Computed values

KNa2TiF6 (P1) / r²SCAN+U / energy above the hull (EAH) 45 meV/atom / ρ 2.77 g cm⁻³